Computed values

* (110) rs-MgO/rs-ZnO SL, 1 + 1 cation planes per period, cell relaxed to zero stress, P4/mmm: r2SCAN+rVV10 (remark: not checked against measurements) effective coordination number (ECoN) of Zn 6, maximum Zn displacement from the ideal position 0.00 Å, maximum O displacement from the ideal position 0.00 Å
* anion-site Se-doped (4.17%) layered hexagonal ZnO, constrained flat, no external stress, supercell composition Zn48O46Se2: r2SCAN+rVV10 Zn effective coordination number 4.1, average bond length lav of Zn 2.021 Å, O effective coordination number 4.1, average bond length lav of O 2.015 Å, Se effective coordination number 4.9, average bond length lav of Se 2.328 Å
* Li-B co-doped h-BN-like ZnO (8.33% Li, 8.33% B of cation sites), constrained to be planar, no applied stress, one SQS realization with cell contents Zn40Li4B4O48: r2SCAN+rVV10 Zn effective coordination number 4.1, average bond length lav of Zn 1.999 Å, Li effective coordination number 3.8, average bond length lav of Li 1.962 Å, B effective coordination number 2.7, average bond length lav of B 1.371 Å
* zinc-blende-type Zn0.67Mg0.33O alloyed with Ca at a cation fraction of 8.33%, no applied stress, one SQS realization with cell contents Zn28Mg16Ca4O48: r2SCAN+rVV10 Zn effective coordination number 4.0, average bond length lav of Zn 1.976 Å, Mg effective coordination number 4.0, average bond length lav of Mg 1.964 Å, Ca effective coordination number 4.0, average bond length lav of Ca 2.192 Å
* Na-doped ZnO in the planar-constrained layered hexagonal phase (8.33% cation substitution, compensating vacancies at 4.17% of O sites), no applied stress, one SQS realization with cell contents Zn44Na4O46: r2SCAN+rVV10 Zn effective coordination number 4.3, average bond length lav of Zn 2.017 Å, Na effective coordination number 3.9, average bond length lav of Na 2.176 Å, O effective coordination number 4.4, average bond length lav of O 2.025 Å